First-principles data

MoReSe$_{2}$Te$_{2}$ (space group P3m1, trigonal)
functional: r2SCAN+D3(BJ)
theoretical bandgap energy: 0.00 eV

lead chloride PbCl$_{2}$, freestanding sheet, uniaxial strain ε$_{xx}$ = +1%, x ∥ shortest lattice vector
functional: DFT-HSE06
theoretical bandgap energy: 4.01 eV

cubic Ca$_{2}$Si
functional: r2SCAN+D3(BJ)
arithmetic mean of the Voigt and Reuss shear moduli: 28.66 GPa
Young's modulus (Voigt–Reuss–Hill average): 69.69 GPa
single-crystal elastic constant C11: 91.93 GPa
single-crystal elastic constant C12: 15.32 GPa
single-crystal elastic constant C44: 23.57 GPa

cobalt gallium germanide Co$_{4}$GaGe$_{3}$ (space group R3, rhombohedral), (11-20) biaxial strain, ε = -2%
functional: CHGNet 0.3.0 (machine-learned potential)
strain energy: 4.840 meV/atom
average in-plane stress (tensile positive): -3.126 GPa

Ba4As3 (space group I-43d), -4.5% uniaxial strain along [001], other dimensions held
functional: DFT-PBEsol
mean density of states in a window of roughly ±0.4 eV centred on E$_{F}$: 0.633 states/eV per atom
strain energy: 16.24 meV/atom
σ (uniaxial, tension positive): -3.439 GPa

iron cobalt oxide Fe$_{3}$Co$_{3}$O$_{8}$ (space group R-3m, rhombohedral)
functional: DFT-r2SCAN
theoretical k-mesh bandgap (can be wider than the actual bandgap, values under 0.1 eV given as 0): 0.12 eV

B$_{2}$NP (space group R3m, rhombohedral)
functional: DFT-PBE
remark: doubtful: the gap is so narrow that the bands may be inverted
harmonic mean of the directional hole effective masses: 0.297 m_e

Ti-Ag compound Ti$_{3}$Ag (space group Pm-3n, cubic)
functional: DFT-r2SCAN
theoretical bandgap energy: 0.00 eV

GeSiO4 (space group Cmmm), +3% uniaxial strain along [010]
functional: optB88-vdW
theoretical bandgap energy: 2.36 eV

Na$_{6}$S$_{5}$O (space group P31m, trigonal), (0001) biaxial strain, ε = -1.5%
functional: DFT-PBEsol
cell volume per atom: 20.2 Å³ per atom

indium aluminum phosphide InAl$_{2}$P$_{3}$ (space group P3m1, trigonal), same cell size and shape as InAl$_{2}$As$_{3}$
functional: PBE0@PBE
theoretical bandgap energy: 2.82 eV

L12 AgAu$_{3}$ (space group Pm-3m, cubic), (001) biaxial strain, ε = +1%
functional: EAM (force field)
strain energy: 0.886 meV/atom
average in-plane stress (tensile positive): 0.816 GPa